When a Mn–B defect pair (Mn_i–B_Si) in diamond cubic elemental silicon (Fd-3m) (charge +1, spin 5/2, about C3v symmetry, nucleus: Mn with 1 B at 2.21 Å and 9 Si at 2.48 to 2.82 Å, part of the defect and with the most spin) is calculated with DFT-HSE06, the net spin on the atom (in its Voronoi cell) is 4.124 electrons, the net s spin on the atom (in its PAW sphere) is 0.027 electrons, the net p spin on the atom (in its PAW sphere) is 0.032 electrons and the net d spin on the atom (in its PAW sphere) is 3.956 electrons.
When a H–Mg defect pair (H_i–Mg_Si) in 4H-carborundum (P6_3mc) (4H polytype, charge 0, spin 1/2, on the quasi-cubic site of Si, about C1 symmetry, nucleus: Si with 4 C at 1.85 to 1.89 Å, 1.85 Å from the atom with the most spin, the higher in isotropic coupling's size of 2 such) is calculated with PBEsol on HSE06 geometries, the net spin on the atom (in its Voronoi cell) is 0.009 electrons.